First-principles data

Crystal; Symmetry; System; Functional; Result
rhombohedral BaCu3S3; R-3; P replacing S (P(S)), 1 in every 12 substituted; HSE12; density of states within about 0.4 eV of the Fermi level 0.375 states/eV per atom
tetragonal Mg2Rh2Al; P4/mbm; -; SevenNet-l3i5 (machine-learned potential); formation energy -0.63 eV/atom